We ran SCAN on Lu₃TlC (Pm-3m, #221) and found that its enthalpy of formation is -0.7 eV atom⁻¹. We ran GAM on Cs3PbSb3 (Cm) (remark: doubtful: it includes the strain energy of another functional's geometry) and found that its enthalpy of formation is -0.3 eV atom⁻¹. When La₂Zn₃Si (Fmmm, #69) is calculated with r²SCAN, the enthalpy of formation is -0.5 eV atom⁻¹. We ran TM on ordered Sn₀.₅Si₃Ge₂.₅C (R3m, #160) (remark: doubtful: it includes the strain energy of another functional's geometry) and found that its enthalpy of formation is 0.3 eV atom⁻¹. When TiRuCoCu (Pmmm, #47) is calculated with GGA-PBEsol, the enthalpy of formation is -0.2 eV atom⁻¹. We ran PET-OMat-S (machine-learned potential) on Y₄Pd₂ZnGa (R-3m, #166) and found that its enthalpy of formation is -0.7 eV atom⁻¹. When NbZr₂N (Immm, #71) is calculated with MACE-MPA-0 (machine-learned potential), the enthalpy of formation is -0.8 eV atom⁻¹. We ran BLYP+D3 on K₂NaLaF₆ (P4/mbm, #127) and found that its enthalpy of formation is -3.6 eV atom⁻¹. We ran r2SCAN+rVV10 on Sn2STe (Amm2) and found that its enthalpy of formation is -0.3 eV atom⁻¹. We ran GGA-PBEsol on Hg₂Mn₃Se₄Te (Imm2, #44) and found that its enthalpy of formation is -0.1 eV atom⁻¹. We ran GGA-PBEsol on CdZr₃N (Cmcm, #63) and found that its enthalpy of formation is -0.9 eV atom⁻¹. We ran LAK on Y₃PSb₂ (P-3m1, #164) (remark: doubtful: it includes the strain energy of another functional's geometry) and found that its enthalpy of formation is -1.4 eV atom⁻¹. When AuTaH6 (R-3m) is calculated with GGA-PBEsol, the enthalpy of formation is 0.3 eV atom⁻¹. When KAlO2 (P63/mmc) is calculated with SevenNet-l3i5 (machine-learned potential), the enthalpy of formation is -2.3 eV atom⁻¹. Measurements on KAlO2 (Pbca) find a formation enthalpy of -2.956 eV/atom (298 K). We ran r²SCAN on Sr2MoRhO6 (R-3) and found that its enthalpy of formation is -2.4 eV atom⁻¹. We ran GGA-PBEsol on AgAuCdSiS₄ (I-4, #82) and found that its enthalpy of formation is -0.4 eV atom⁻¹.